Calculated properties

Within DFT-PBE, cubic CaNbO₃ is found to have a Poisson's ratio (Voigt–Reuss–Hill average) of 0.341, a polycrystalline longitudinal sound velocity of 7.550 km/s, a polycrystalline transverse sound velocity of 3.712 km/s and a Θ_D (elastic) of 527.7 K.
Within DFT-PBEsol, Ni₄Al₃Sn (Im3̄m) is found to have a Poisson's ratio (Voigt–Reuss–Hill average) of 0.322, a polycrystalline longitudinal sound velocity of 5.998 km/s, a polycrystalline transverse sound velocity of 3.075 km/s and a Θ_D (elastic) of 440.2 K.
rock-salt SrS (Fm-3m) was studied in AM05, where its Poisson's ratio (Voigt–Reuss–Hill average) equals 0.228, its polycrystalline longitudinal sound velocity equals 5.090 km/s, its polycrystalline transverse sound velocity equals 3.022 km/s and its Θ_D (elastic) equals 331.9 K.
Li3AuO (Pm-3m) was studied in SCAN, where its Poisson's ratio (Voigt–Reuss–Hill average) equals 0.237, its polycrystalline longitudinal sound velocity equals 4.127 km/s, its polycrystalline transverse sound velocity equals 2.422 km/s and its Θ_D (elastic) equals 347.0 K.